Simulation summary

EAM (force field) run on TiMoCu in P4/nmm finished: lowest optical phonon frequency at Γ (imaginary shown as negative) = 107.2 cm⁻¹